According to r2SCAN, an O atom (neighbours Zn at 1.96 Å (which has 4 O), In at 2.28 Å (5 O), In at 2.30 Å (6 O), In at 2.31 Å (3 O); 3.04 Å from the defect) at an O vacancy holding one H (charge -1; as H on metal; the missing O was bonded to 2 In and 1 Zn; nearest metals In at 1.4 Å, In at 2.4 Å, Zn at 2.6 Å, Ga at 3.1 Å and In at 3.7 Å) in low-density a-InGaZnO₄ model with ρ = 4.75 g·cm⁻³ (remark: not checked against measurements; a learned potential made the glass; metals trap two of the electrons, and in HSE06 such forms are almost never as stable as charge +1; without the cell's charged background, about 0.2 eV higher per unit of positive charge; with the core hole its sign may differ) has an O 1s XPS binding energy shift (initial-state approximation) referenced to the mean of all O sites in the defect-free film of -0.23 eV and an O 1s binding energy shift in the initial-state approximation, relative to the same atom without the defect of -0.54 eV.